First-principles data

SiO2(101) (α-cristobalite, 4.9 single silanols/nm²), reaction O-AlMeCl* + H2O2 → O-AlCl(OMe)* + H2O (oxidant's insertion; following O-H* + AlMe2Cl → O-AlMeCl* + CH4; the grafted Al is bonded to one O and one OH of the surface), 1.63 nm² surface cell by transition-state theory on RPBE//r²SCAN+rVV10 (remark: not checked against measurements; a higher saddle may lie on the way) → log10 of the rate constant (s⁻¹) for reaction from the adsorbed state at 300 °C 2.8, log10 of the rate constant (s⁻¹) for reaction from the adsorbed state at 400 °C 4.4